1. (101̄0)-oriented rhombohedral HfScP₂ surface [R3̄m], 5.3 Å thick film: r²SCAN mean nearest-neighbour (NN) spacing 2.518 Å, slab thickness between the outermost nuclei 5.129 Å, separation of the closest pair of atoms 2.475 Å
2. (101̄0)-oriented beta-tellurium trioxide surface, 4.3 Å thick film: HSE (remark: doubtful: the cells may differ in a second way, such as a distortion that only some of them made, so their differences needn't come from the stated change) surface formation energy 0.7 J/m2
3. rhombohedral Sc₈Si₄TeSe₃ [R3̄m]: GGA-PBEsol single-crystal elastic constant C44 65.90 GPa, maximum phonon frequency at Γ (simulation cell) 361.3 cm-1, energy of mixing ΔE_mix (reference states: Sc₂SiTe and Sc₂SiSe, both in space group R3̄m) 13.49 meV atom⁻¹, ν_H 0.276, longitudinal wave velocity of the polycrystalline aggregate 5.655 km s⁻¹, isotropic aggregate V_S 3.145 km s⁻¹
4. Mn4GaAl5 [C2/m], (100) surface, 5.9 Å film: HSE net spin moment 1.6 μB per atom
5. triclinic Co₂Gd₂B₃C [P1]: r²SCAN formation energy -0.3 eV/atom
6. cubic PdBaP [P2₁3], neutral P-site vacancy (V_{P}), pure-element reservoirs, 24-atom supercell: AM05 (remark: doubtful: it includes the strain energy of another functional's geometry) energy of formation 2.9 eV
7. orthorhombic CuRu₃Ti₄ [Pmmm], Hf at the Ti position (Hf_{Ti}) (next to 4 Cu and 4 Ru), 1-in-16 replacement: GGA-PBEsol density of states within about 0.4 eV of the Fermi energy 0.599 states/eV per atom
8. Ca6Mg2N [Fm-3m]: WC density of states within about 0.2 eV of the Fermi energy 0.882 states/eV per atom
9. triclinic Sn₅Ge₂Si₅ [P1], Tl at the Sn position (Tl_{Sn}) (site 1 of 5), 1-in-10 replacement: TM (remark: doubtful: it includes the strain energy of another functional's geometry) substitution energy E_sub 1.0 eV
10. monoclinic Sn₂Ni₂ScLa [C2/m], neutral C interstitial (Cᵢ), 24-atom supercell: GGA-PBEsol density of states within about 0.4 eV of the Fermi energy 0.597 states/eV per atom
11. Sc₅GeS₅, (100) film, thickness ≈ 11 Å, indices referred to the ordered cell, Y substituted for the outermost Sc: r²SCAN work function 3.2 eV
12. orthorhombic MoW₂NbS₈ [Imm2], neutral S-site vacancy (V_{S}) (site 3 of 4), 24-atom supercell: HISS density of states within about 0.4 eV of the Fermi energy 0.201 states/eV per atom
13. (112̄0)-oriented rhombohedral Y₂PTe surface [R3̄m], 4.1 Å thick film: LDA (remark: doubtful) density of states within about 0.2 eV of the Fermi energy 0.855 states/eV per atom
14. tetragonal Ba₃Ge₂Te₆ [I4/mmm], neutral N interstitial (Nᵢ), pure-element reservoirs, 33-atom supercell: LDA (remark: doubtful: it includes the strain energy of another functional's geometry) energy of formation 0.8 eV
15. (1 0 0)-oriented tetragonal CaSr₄S₅ surface [I4/mmm], 6.3 Å thick film: HSE CBM depth below vacuum 2.1 eV
16. (1 1 0)-oriented monoclinic Cs₅F₄Cl surface [C2/m], 8.1 Å thick film: GGA-PBEsol surface formation energy 0.2 J/m2
17. (112̄0)-oriented rhombohedral KClF₆ surface [R3̄], 7.5 Å thick film: r²SCAN CBM depth below vacuum 5.1 eV
18. AuAl₂ (purple plague), (311) film, approximately 13 Å thick, with Ga on the outermost Al sites: HSE work function 4.7 eV
19. tetragonal CdMgSe₂ [P4̄m2], P at the Se position (P_{Se}), 1-in-16 replacement: r²SCAN substitution energy E_sub 2.9 eV
20. orthorhombic Mo₂TiZrGe₂ [Pmn2₁]: r²SCAN volume per atom 17 A^3/atom
21. trigonal In₄Ca₃Ge₂ [P31m], Pb at the In position (Pb_{In}) (12-fold site), 1-in-12 replacement: GGA-PBEsol density of states within about 0.4 eV of the Fermi energy 0.375 states/eV per atom
22. L10 HgPt: r²SCAN formation energy 0.0 eV/atom
23. (1 0 0)-oriented tetragonal Al₃Ga₂Sb₅ surface [I4̄m2], 6.5 Å thick film: r²SCAN CBM depth below vacuum 4.7 eV
24. tetragonal Pd₉Nb₂Sb [P4/mmm], Cr at the Nb position (Cr_{Nb}), 1-in-4 replacement: r²SCAN lattice parameter along the a axis 3.958 Å, c-axis length 11.93 Å, average distance from the dopant site to its 12 nearest neighbors 2.787 Å, ΔV/V (per-atom volumes) -0.888 %
25. tetragonal PdSrP [I4₁md]: HSE calculated energy gap 0.0 eV
26. orthorhombic CuAgLa₂ [Pmn2₁]: GGA-PBEsol lowest zone-center optical phonon frequency (negative if imaginary) 40.69 cm-1
27. tetragonal RhPd₃Y₂Ge₄ [P4̄m2], neutral Pd on the Ge site (Pd_{Ge}) (site 2 of 3), 40-atom supercell: HSEsol density of states within about 0.4 eV of the Fermi energy 0.389 states/eV per atom
28. monoclinic BaCF [C2/m], P at the C position (P_{C}), 1-in-8 replacement: HSE calculated width of the largest electronic gap close to E_F 2.363 eV, calculated energy gap between occupied and unoccupied states 0.762 eV, total magnetic moment per cell 1 Bohr magnetons, largest local magnetic moment (spin contribution) 0.224 Bohr magnetons
29. (0 1 0)-oriented orthorhombic CrCoAs₂ surface [Pmn2₁], 10.7 Å thick film: GGA-PBEsol mean nearest-neighbour (NN) spacing 2.371 Å, slab thickness between the outermost nuclei 9.956 Å, separation of the closest pair of atoms 2.321 Å
30. orthorhombic TaTe₅ [Cmcm]: optB88-vdW density of states within about 0.4 eV of the Fermi energy 0.479 states/eV per atom
31. monoclinic Sn₂Ge₅C [Pm]: r²SCAN lattice parameter along the a axis 6.917 Å, b lattice parameter 3.978 Å, c-axis length 6.986 Å, ρ_calc 5.636 g/cm³, mean nearest-neighbour (NN) spacing 2.289 Å, β (conventional cell) 110.1 degrees
32. Zr4Ti4CuAg3 [I4mm]: r²SCAN volume per atom 19 A^3/atom